Within r2SCAN, OZn (P6_3mc, No. 186) (WZ, [10-10] compression, other σ_ij = 0) is found to have a separation of the zinc–oxygen neighbours most extended by the load at 10% applied compressive strain of 1.971 Å, a separation of the zinc–oxygen neighbours most extended by the load at 12% applied compressive strain of 1.974 Å, a separation of the zinc–oxygen neighbours most extended by the load at 14% applied compressive strain of 1.980 Å, a separation of the zinc–oxygen neighbours most extended by the load at 16% applied compressive strain of 1.989 Å and a separation of the zinc–oxygen neighbours most extended by the load at 18% applied compressive strain of 2.009 Å.